Q: What does GW (G0W0@PBEsol) give for a (001) slab of Li<sub>2</sub>O (lithia) (P4<sub>2</sub>/mnm) (13.8 Å thick film)?
A: The theoretical electronic band gap is 5.35 eV.
Measurements on bulk Li2O (Fm-3m) find a band gap of 8.0 eV (single crystal).

Task: estimate the MS-B86bl result for a SSc<sub>4</sub>Te<sub>5</sub>(010) slab (C2/m) (7.8 Å thick film).
Answer: EA 4.28 eV

Task: estimate the HISS result for neutral hydrogen in an interstitial position in Ni<sub>3</sub>PtZn<sub>4</sub> (Pmmm) (32-site supercell).
Answer: mean density of states in a window of roughly ±0.4 eV centred on E<sub>F</sub> 0.205 states/eV per atom

Q: What does DFT (PBEsol) give for Ca<sub>3</sub>Ga<sub>2</sub>Ru<sub>2</sub>Sr (Cm)?
A: The heat of formation is -0.18 eV atom⁻¹.

Task: estimate the DFT (r2SCAN) result for a C<sub>2</sub>Hf<sub>2</sub>NTa(11-20) slab (P3m1) (8.0 Å thick film).
Answer: mean nearest-neighbor separation 2.150 angstrom, vertical distance between the film's topmost and bottommost nuclei 6.449 angstrom and shortest nearest-neighbor distance 2.045 angstrom

Q: What does DFT (LDA) give for a 2D sheet of HfS<sub>8</sub>Zr<sub>3</sub> (P2/m) (1 monolayer)?
A: The theoretical electronic band gap is 1.07 eV.

Q: What does DFT (PBEsol) give for zinc replacing gallium (next to 4 As) in As<sub>4</sub>Ga<sub>5</sub>Sb (I-4) (1 out of 20)?
A: The theoretical maximum gap around the Fermi energy is 0.343 eV and the theoretical occupied-unoccupied gap is 0.000 eV.

Q: What does DFT (PBEsol) give for Al<sub>4</sub>Co<sub>3</sub>Ni<sub>2</sub>Ru<sub>3</sub> (P2/m)?
A: The heat of formation is -0.32 eV atom⁻¹.

Task: estimate the DFT (PBEsol) result for a neutral iodine antisite on the tellurium site in GeI<sub>2</sub>Sr<sub>4</sub>Te (P2/m) (32-atom supercell, elemental reference states).
Answer: formation energy E<sub>f</sub> 0.59 eV

Q: What does DFT (r2SCAN) give for a film, in (110) orientation, of Au<sub>4</sub>CaSc (~10 Å thick)?
A: The WF is 3.64 eV.

Task: estimate the MS1 result for the (001) surface of Rb (I4/mmm) (5.3 Å film) (remark: doubtful: it includes the strain energy of another functional's geometry).
Answer: surface energy 0.09 J/m^2

Q: What does vdW-DF2 give for rhodium replacing cobalt in CoIr<sub>9</sub>Ru<sub>2</sub> (P4/mmm) (1 out of 4) (remark: doubtful: it includes the strain energy of another functional's geometry)?
A: The substitutional energy is -0.10 eV.

Q: What does DFT (LDA) give for Sc substituting for Mo (site 1 of 2) in Mo2V2S7Se (P3m1) (1 in 6)?
A: The mean density of states in a window of roughly ±0.4 eV centred on E<sub>F</sub> is 0.491 states/eV per atom, the spin polarization near the Fermi level is -5.20 %, the total spin moment per cell is 2.05 μB and the largest local spin magnetic moment μ<sub>spin</sub> is 0.835 μB.

Q: What does r²SCAN+rVV10 give for a Ni<sub>3</sub>PtSc<sub>4</sub>(11-20) slab (R-3m) (6.7 Å thick film) (remark: doubtful)?
A: The mean density of states in a window of roughly ±0.2 eV centred on E<sub>F</sub> is 0.745 states/eV per atom.

Task: estimate the RPA@r²SCAN result for Mg<sub>2</sub>SeTe (P4/mmm).
Answer: mixing energy relative to MgSe and MgTe in the Fm-3m structure 59.78 meV/atom

Task: estimate the r²SCAN+D3(BJ) result for a neutral hafnium vacancy (site 3 of 4) in Hf<sub>4</sub>S<sub>3</sub>Se<sub>3</sub>Te<sub>2</sub> (P3m1) (36-site supercell).
Answer: mean radial shift ⟨Δr⟩ of the defect's first neighbours (negative if inward) 0.167 angstrom and maximum displacement of a host atom from its unrelaxed position 0.771 angstrom

Q: What does r²SCAN+SOC give for Pt3AgCu2Al2 (Pmmm)?
A: The mean density of states in a window of roughly ±0.4 eV centred on E<sub>F</sub> is 0.247 states/eV per atom.

Q: What does DFT (PBEsol) give for tin replacing titanium (site 2 of 2) in D024 Pd<sub>3</sub>Ti (P6<sub>3</sub>/mmc) (1 out of 12)?
A: The substitutional energy is 0.55 eV.

Q: What does hybrid DFT (HSE06) give for a neutral lanthanum vacancy in In<sub>3</sub>IrLa<sub>3</sub>Sn<sub>2</sub> (P31m) (27-atom supercell, elemental reference states) (remark: doubtful: it includes the strain energy of another functional's geometry)?
A: The formation energy E<sub>f</sub> is 3.49 eV.

Task: estimate the HISS result for Ge<sub>7</sub>Si<sub>7</sub>Sn<sub>2</sub> (Pm).
Answer: theoretical maximum gap around the Fermi energy 0.687 eV and theoretical occupied-unoccupied gap 0.687 eV

Q: What does DFT (PBEsol) give for Co substituting for Ni in Hf3Fe2Ni (P4/mmm) (1 in 4)?
A: The mean density of states in a window of roughly ±0.4 eV centred on E<sub>F</sub> is 0.788 states/eV per atom.

Task: estimate the DFT (LDA) result for cesium replacing barium in BaHIO (Pnma) (12.5% Cs doping) (remark: doubtful: the cell isn't fully relaxed).
Answer: theoretical maximum gap around the Fermi energy 3.822 eV and theoretical occupied-unoccupied gap 0.000 eV

Q: What does PBEsol+U give for a CrF<sub>6</sub>MgRb(11-20) slab (P312) (7.8 Å thick film)?
A: The IP is 7.08 eV.

Task: estimate the DFT (PBEsol) result for BaHfS<sub>3</sub> (barium hafnium sulfide) (R-3c).
Answer: cell volume per atom 23.9 Å³/atom

Task: estimate the AM05 result for hafnium replacing zinc in wurtzite zinc(II) sulfide (P6<sub>3</sub>mc) (1 out of 18) (remark: doubtful: the moment doesn't fit the electron count, so bands are partly filled on this k-mesh).
Answer: theoretical maximum gap around the Fermi energy 2.221 eV and theoretical occupied-unoccupied gap 0.000 eV
Measurements on undoped ZnS (2H, P63mc) find a band gap of 3.91 eV (2 K, gap at Gamma).

Task: estimate the DFT (r2SCAN) result for oxygen replacing fluorine in F<sub>6</sub>HgRbSc (P312) (16.7% O doping) (remark: doubtful).
Answer: theoretical maximum gap around the Fermi energy 2.095 eV

Q: What does HSE03 give for InGaAl3Sb5 (Cm)?
A: The theoretical electronic band gap is 1.20 eV.

Q: What does HISS give for an alpha-dirubidium telluride(010) slab (5.5 Å thick film)?
A: The EA is 0.86 eV.
Experimentally, Rb2Te (phase not stated) has an electron affinity of 0.5 eV.

Task: estimate the hybrid DFT (HSE06) result for Al<sub>3</sub>CoSc<sub>3</sub>Sn<sub>2</sub> (P-62m).
Answer: mean density of states in a window of roughly ±0.2 eV centred on E<sub>F</sub> 0.235 states/eV per atom

Q: What does DFT (r2SCAN) give for a Se<sub>5</sub>SiY<sub>5</sub>(100) slab (C2/m) (18.2 Å thick film)?
A: The WF is 3.29 eV.

Q: What does hybrid DFT (HSE06) give for a neutral Al vacancy in Sc3Al3WO12 (R3) (38-atom cell)?
A: The theoretical maximum gap around the Fermi energy is 2.990 eV, the theoretical occupied-unoccupied gap is 2.990 eV, the total spin moment per cell is 1 μB and the largest local spin magnetic moment μ<sub>spin</sub> is 0.695 μB.

Q: What does DFT (r2SCAN) give for a neutral oxygen vacancy (site 2 of 5) in AgBiW<sub>2</sub>O<sub>8</sub> (silver bismuth tungstate) (C2/m) (24-atom supercell, elemental reference states)?
A: The formation energy E<sub>f</sub> is 4.40 eV.